Calculated properties

| crystal | case | functional | remark | Fermi level, counted upwards from the conduction band minimum, at which the ion takes two electrons and parts into a neutral O vacancy and a distant ion (charge +1) [eV] |
|---|---|---|---|---|
| substitutional chlorine impurity (Cl_O) in amorphous InGaZnO4 | original O-site coordination: 1 Zn + 2 In at 1.96, 2.03 and 2.08 Å, respectively | DD-PBE0 | a learned potential made the glass; not checked against measurements; one site in one model | -0.23 |
| substitutional F on the O site in amorphous Ga-Zn-O (Ga:Zn = 1:1) | on O site, pre-defect bond distances 1.91 Å to Ga and 1.98/2.00/2.02 Å to Zn | HSE | a learned potential made the glass; not checked against measurements; one site in one model | 0.76 |
| substitutional F on the O site in amorphous In-Zn-O (In:Zn = 1:2) | original O-site coordination: 1 Zn + 2 In at 1.88, 2.03 and 2.05 Å, respectively | DD-PBE0 | a learned potential made the glass; not checked against measurements; one site in one model | 0.08 |
| F on O's site in amorphous In-Ga oxide (In:Ga = 2:1) | at an O site originally bonded to In at 2.08 Å, In at 2.14 Å, In at 2.15 Å, In at 2.40 Å | HSE06 (relaxed in HSE06) | a learned potential made the glass; not checked against measurements; one site in one model | 0.95 |